DFT results

r2SCAN meta-GGA run on Cu (copper) in Fm-3m, no. 225, substitutional Mg-F pair (both on Cu sites), separated by 4.25 Å, their lattice sites by 4.37 Å, 2 host atoms adjacent to both, 108-site supercell finished: shortest F-Cu distance = 2.25 Å, displacement of F off the lattice site = 0.44 Å
ωB97M-V//ωB97X-D3(BJ) run on gas-phase dissociation MoMeCl5⁺ (rearranged) → MoCl5 + CH3⁺ (remark: not checked against measurements; far from the other functionals) finished: dissociation energy at 0 K = 3.40 eV
r2SCAN meta-GGA run on H interstitial near the SiO2/GaN(1-100) interface, 5.7 Å into the GaN from interface 1, bonded to 1 Ga + 1 N at charge +1, bonded to 3 Ga at charge -1 (remark: one site in one model; the H stays a proton, with its electrons on the stack's own atoms; the same calculation in HSE06 missed its lab check) finished: effective correlation energy U (charge 0) = -1.04 eV
DFT (PBEsol) run on Zn at the [1-210](10-12) STGB in hcp Ru (tilt axis [1-210], boundary plane (10-12)), one solute per 0.69 nm² of boundary area (remark: only its sign in r2SCAN was checked against measurements) finished: Rice-Wang change in the work of separation per solute atom (negative if embrittling) (solute left where the cleavage finds it) = -0.57 eV
RPBE//rev-vdW-DF2 run on the reaction Rh(acac)(cod)* → Rh(CH3C(O)CHC(CH2)O)(cod)* + H* on Rh(111), acac: acetylacetonate, cod: 1,5-cyclooctadiene (remark: the reactant is unbound in this method, so this means little) finished: activation barrier from the adsorbed reactant = 0.55 eV
scalar-relativistic Hartree-Fock run on isolated neutral Pd–W atom pair, lowest-energy state found, zero impact parameter, as a function of c.m. collision energy (remark: not checked against measurements; lacks spin-orbit coupling, which matters here) finished: distance of closest approach (at 3 eV) = 1.977 Å, distance of closest approach (at 10 eV) = 1.707 Å, distance of closest approach (at 30 eV) = 1.447 Å, distance of closest approach (at 100 eV) = 1.181 Å
r2SCAN meta-GGA run on H-capped Si(111) (one H per first-layer Si) functionalized with 7.8 F per nm² by displacement of H, recoil ejection of F from the surface, outermost F atom with 1 F-Si bond to the surface, recoil along the outward surface normal, 1.15 nm² cell, 0 K (remark: on a coarse k-mesh that may miss the band edges) finished: calculated band gap of the slab (before the kick) = 1.34 eV
r2SCAN meta-GGA run on amorphous InGaZnO4 with a low mass density of 4.75 g cm⁻³, Zn atom (neighbours O at 1.90, 1.98, 1.99 and 2.16 Å; nearest metal Ga at 2.83 Å), quenched, defect-free, sample ID 1 (remark: not checked against measurements; a learned potential made the glass) finished: initial-state Zn 1s binding-energy shift (relative to its element's mean in the defect-free film) = -0.18 eV
dielectric-dependent range-separated hybrid r²SCAN run on Bi substituting for W in free-standing monolayer 2H-WS2 (remark: such values missed their lab check) finished: transition level above valence band (+1/0) = 0.49 eV, transition level below conduction band (+1/0) = 2.44 eV, transition level relative to the vacuum level (+1/0) = -5.94 eV, transition level above valence band (0/-1) = 1.45 eV, transition level below conduction band (0/-1) = 1.48 eV, transition level relative to the vacuum level (0/-1) = -4.98 eV
PBE0-D3(BJ) run on gas-phase reaction AlH2(tBu) → AlH + isobutane finished: magnitude of the transition state's imaginary frequency = 850 cm-1, Al-H distance in the transition state (breaking bond) = 1.589 Å, Al-C distance in the transition state (breaking bond) = 2.405 Å, C-H distance in the transition state (forming bond) = 1.866 Å
r2SCAN meta-GGA run on MoP (molybdenum monophosphide) in P-6m2, no. 187, self-supporting film (orientation (10-10), thickness 0.84 nm), 6-atomic-layer slab with inequivalent surfaces, ordered H overlayer adsorbed on the P-terminated top at a coverage of 9.7 atoms nm⁻², current in the [0001] direction at 300 K, from atomic-sphere projections finished: share of the ballistic conductance (layer 6 from the top, Mo) = 39.3 %
r²SCAN-D4//PBE0-D3(BJ) run on the gas-phase reaction GaCl2I → GaClI + Cl (remark: not checked against measurements) finished: bond dissociation enthalpy at 298 K = 387.0 kJ/mol
ωB97X-D3(BJ) run on gaseous BH2(CF3), name: (trifluoromethyl)borane finished: Hirshfeld charge on the B atom = 0.20 e, Hirshfeld charge on each H atom = -0.04 e, Hirshfeld charge on the trifluoromethyl ligand = -0.13 e
optB88-vdW//rev-vdW-DF2 run on the reaction N2H4* + F* → NH2NH* + HF* on Mo(111) (remark: the same calculation in rev-vdW-DF2 missed its lab check; a lower minimum lies just before the saddle) finished: activation barrier from the separately adsorbed reactants = 0.61 eV
r2SCAN meta-GGA run on non-crystalline In–Ga–Zn oxide with [In]:[Ga]:[Zn] = 4:2:3, In atom (bonded to 6 O; 2.82 Å from the defect) at an O vacancy holding two H (charge +2; as one H on metal and a hydroxyl; the missing O was bonded to 3 In and 1 Zn; nearest metals In at 2.0 Å, Zn at 2.1 Å, In at 2.3 Å, In at 2.7 Å and Ga at 3.1 Å) (remark: such values missed their lab check, which had only other elements; a learned potential made the glass) finished: quadrupole coupling C_Q of ¹¹⁵In = -150 MHz, field-gradient asymmetry η = 0.19
harmonic transition-state theory on rev-vdW-DF2 run on surface reaction CHOH* → COH* + H* on the Si-terminated PtSi(011) surface (axes b < a < c) (remark: this method missed its lab check on barriers) finished: log10 of the forward rate constant in s⁻¹ (200 °C) = -1.9, log10 of the forward rate constant in s⁻¹ (300 °C) = 0.6, log10 of the forward rate constant in s⁻¹ (400 °C) = 2.5